Task: estimate the r²SCAN result for Sr2Sc2(B2O5)(BO3)2 (space group P-1, No. 2).
Answer: calculated bandgap energy 5.0 eV

Task: estimate the r²SCAN result for SrSe3 (space group P-421m).
Answer: density ρ 5.12 g/cm³, decomposition energy (negative if stable) 53 meV/atom and cohesive energy per atom 3.48 eV atom⁻¹

Q: What does the study of adsorption in HSE06+D4 (starting from r²SCAN's structures) give for a (010) slab of Ag2HgSiSeS3 (space group Cm, No. 8)?
A: The ΔE_ads(CO) at the HSE06-D4 level is -0.47 eV.

Q: What does r²SCAN give for a (100) slab of La4Mg3O9 (space group Cc, No. 9)?
A: The surface energy γ is 0.9 J/m2.

Task: estimate the r²SCAN+rVV10 result for Hg3ZnSe4 (space group I-42m).
Answer: G-modulus 16 GPa and elastic modulus (E) 43 GPa

Q: What does HSE06 give for BeZnSn2As4 (space group I-4)?
A: The calculated E_g^dir is 1.15 eV and the calculated band gap including spin-orbit coupling is 1.03 eV.

Q: What does r²SCAN+U give for Y15ScMo16O48 (space group Cm, No. 8)?
A: The maximum magnetic moment on an individual atom is 1.67 μ_B, the magnetization is 0.00 T and the FM stabilisation energy against the most favourable competing order is -58 meV per magnetic atom.

Task: estimate the a search for surface states (r²SCAN) result for cubic gallium(III) nitride.
Answer: calculated energy depth to which empty surface states extend into the bandgap 0.04 eV, calculated extent of occupied surface states into the band gap 0.17 eV and calculated portion of the bandgap spanned by surface states 0.21 eV

Task: estimate the r²SCAN+rVV10 result for BaCaZnP2 (space group Cmc21).
Answer: formation energy -1.2 eV atom⁻¹

Q: What does HSE06 give for Zr3SnO7 (space group P2_1, No. 4)?
A: The calculated bandgap energy is 3.9 eV.

Task: estimate the r²SCAN result for Pr24Mg7Ti (space group P4/mmm) (remark: 4f moments left out).
Answer: maximum magnetic moment on an individual atom 1.66 μ_B, magnetization 0.00 T, abs((N_↑ − N_↓)/(N_↑ + N_↓)) at E_F 0.00 % and FM stabilisation energy against the most favourable competing order -43 meV per magnetic atom

Task: estimate the r²SCAN result for Hf4ZrC4 (space group Cm, No. 8).
Answer: G-modulus 152 GPa and elastic modulus (E) 363 GPa

Q: What does r²SCAN+U+rVV10 give for orthorhombic vanadium(III) phosphate (space group Cmcm, No. 63) (remark: with a gain too small to trust)?
A: The turn angle per unit length of the magnetic spiral is 208 ° per nm, the real-space periodicity of the spiral magnetic order is 17 Å and the deviation from collinearity of the nearest mutually rotated spins in the spin spiral is 54 °.

Task: estimate the GW (G0W0@r²SCAN) result for gamma′-gallium(II) selenide (space group R-3m, No. 166) (start: r²SCAN).
Answer: calculated bandgap energy 2.1 eV
Experimentally, GaSe (ε) has a band gap of 2.0 eV (298 K, direct).

Task: estimate the r²SCAN result for the (001) surface of Ta3Ru4Cu (space group Pmmm).
Answer: surface energy γ 2.5 J/m2

Q: What does r²SCAN+rVV10 give for BaZn2O3 (space group Cmc2_1, No. 36)?
A: The V/N is 15 Å³/atom.